Relaxed structures from a DFT study of these cases:
- a 2-atom Mg cluster on β-Si3N4(10-10) with 4.5 NH2 and 4.5 NH per nm²
- a single Mg adatom on β-Si3N4(10-10) with 4.5 NH2 and 4.5 NH per nm²
- a 3-atom Mg cluster on β-Si3N4(10-10) with 4.5 NH2 and 4.5 NH per nm²
- a 4-atom Mg cluster on β-Si3N4(10-10) with 4.5 NH2 and 4.5 NH per nm²
- a 5-atom Mg cluster on β-Si3N4(10-10) with 4.5 NH2 and 4.5 NH per nm²
- a 6-atom Mg cluster on β-Si3N4(10-10) with 4.5 NH2 and 4.5 NH per nm²

They can include metastable forms and reference structures, such as a clean host or a free molecule. Learned potentials proposed many of the starting structures, and made any amorphous part.

A slab (H30Mg6N54Si36), relaxed in rev-vdW-DF2 with the first 48 atoms held:
126
Lattice="11.5584 0 0 -1.5723 11.451 0 0 0 27.6" pbc="T T F"
H 10.956 0.417 2
H 8.768 2.326 2
H 6.58 4.234 2
H 4.391 6.142 2
H 2.203 8.051 2
H 0.014 9.96 2
H 4.838 0.961 3.159
H 2.649 2.87 3.159
H 0.461 4.778 3.159
H 9.831 6.686 3.159
H 7.642 8.595 3.159
H 5.454 10.504 3.159
Si 10.872 0.317 3.477
Si 8.683 2.225 3.477
Si 6.495 4.134 3.477
Si 4.306 6.042 3.477
Si 2.118 7.951 3.477
Si -0.071 9.859 3.477
N 5.232 0.477 3.956
N 9.247 0.663 3.975
N 3.044 2.386 3.956
N 7.058 2.571 3.975
N 0.855 4.294 3.956
N 4.87 4.48 3.975
N 10.225 6.203 3.956
N 2.681 6.388 3.975
N 8.037 8.111 3.956
N 0.493 8.297 3.975
N 5.848 10.02 3.956
N 9.863 10.205 3.975
N 0.355 1.511 4.179
N 9.725 3.42 4.179
N 7.536 5.328 4.179
N 5.348 7.237 4.179
N 3.159 9.145 4.179
N 0.971 11.054 4.179
Si 1.998 1.186 4.629
Si -0.19 3.095 4.629
Si 9.18 5.004 4.629
Si 6.991 6.912 4.629
Si 4.803 8.82 4.629
Si 2.614 10.729 4.629
Si 6.138 1.516 4.997
Si 3.95 3.425 4.997
Si 1.761 5.333 4.997
Si -0.427 7.242 4.997
Si 8.943 9.15 4.997
Si 6.754 11.059 4.997
N 7.263 0.609 5.967
N 5.071 2.507 5.959
N 2.873 4.416 5.954
N 0.691 6.322 5.957
N 10.058 8.229 5.954
N 7.873 10.147 5.961
N 2.124 1.283 6.363
N -0.067 3.2 6.366
N 9.291 5.106 6.365
N 7.095 7.008 6.361
N 4.901 8.904 6.369
N 2.724 10.816 6.366
Si 3.253 0.377 7.334
Si 1.074 2.292 7.322
Si 10.446 4.221 7.321
Si 8.238 6.119 7.325
Si 6.054 8.018 7.33
Si 3.862 9.923 7.335
Si 7.401 0.75 7.704
Si 5.208 2.652 7.692
Si 3.02 4.572 7.681
Si 0.842 6.491 7.686
Si 10.199 8.382 7.685
Si 8.012 10.289 7.698
N 4.661 4.241 8.137
N 0.292 8.072 8.143
N 9.052 0.433 8.2
N 6.859 2.342 8.201
N 2.492 6.165 8.161
N 9.658 9.966 8.165
N 4.167 1.448 8.32
N 1.981 3.364 8.311
N -0.195 5.28 8.302
N 9.161 7.174 8.306
N 6.966 9.087 8.307
N 4.782 10.995 8.308
N 0.187 1.266 8.414
N 9.552 3.204 8.429
N 7.339 5.106 8.428
N 5.174 6.999 8.449
N 0.794 10.822 8.448
N 2.976 8.924 8.468
Si 10.115 1.629 8.868
Si 7.915 3.54 8.876
Si 5.692 5.406 8.89
Si 3.536 7.343 8.893
Si 1.322 9.233 8.913
Si -0.851 11.133 8.896
H 4.304 1.154 9.293
H 2.129 3.06 9.272
H -0.298 5.191 9.312
H 8.957 7.178 9.311
H 6.893 8.97 9.328
H 4.792 10.808 9.317
N 10.009 1.558 10.642
N 5.479 5.074 10.576
N 1.165 8.909 10.609
N -1.101 10.982 10.608
N 7.861 3.411 10.654
N 3.464 7.276 10.661
H 10.618 0.759 10.932
H 6.962 3.848 10.936
H 4.764 4.421 10.892
H 2.532 7.642 10.946
H 0.244 8.626 10.949
H 10.47 2.394 11.029
H 8.579 4.037 11.05
H 3.593 6.328 11.024
H 10.036 10.117 10.964
H -0.354 11.283 11.237
H 5.82 5.689 11.33
H 1.586 9.59 11.258
Mg 8.052 1.45 11.594
Mg 5.015 8.469 11.663
Mg 8.166 8.048 12.092
Mg 3.888 11.34 12.187
Mg 6.748 10.393 13.343
Mg 6.222 7.377 14.204
